DFT results

## HgF₂ (Pnma, No. 62), +3% uniaxial strain along [100]
r2SCAN results
calculated minimum direct energy gap: 1.362 eV